Compound, System, Theory, Remark, Result
NiSi(111) slab with one Hf atom substituted at the Si site 0.3 Å below its Ni/Si-terminated surface, axes b < a < c, rev-vdW-DF2, -, vertical offset of Hf above the highest atoms of the clean substrate -0.10 Å; distance of Hf from the ideal lattice position 0.72 Å; nearest-neighbor Hf–Ni distance 2.46 Å; nearest-neighbor Hf–Si distance 2.74 Å; net Bader charge of Hf 1.40 e; maximum host-atom displacement 0.26 Å
"reaction in which HF2⁻, accompanied by NH4⁺, splits the Si–N bond of the silicon nitride model fragment SiF3-NHSiH3 in an aqueous medium", "3 further explicit waters, etchant at 1 mol/L, its parts already together, associative path", ωB97M-V/SMD//B3LYP-D4, "this method missed its lab check; no saddle was found, so a constrained structure stands in for it", "E_elec rel. to isolated reactants (TS4, Si-N breaking) -105.4 kJ mol⁻¹"
the gas-phase reaction AlMe2(SH) → AlMe2 + SH, -, PBE0-D3(BJ), not checked against measurements, bond-breaking enthalpy at 298 K 400.1 kJ mol⁻¹; reaction entropy at 298 K and 1 bar 143 J/(mol K)
O interstitial defect in a low-density amorphous InGaZnO4 network (5.53 g cm⁻³), "at a site where it rests at charge 0 as a peroxide ion, with O bonded to Zn at 2.06 Å, Ga at 2.23 Å, In at 2.43 Å, and O bonded to Zn at 2.03 Å, In at 2.19 Å", HSE06, "a learned potential made the glass; not checked against measurements, and a related check on crystals missed; one site in one model", (0/-2) thermodynamic transition level above the valence band edge 1.76 eV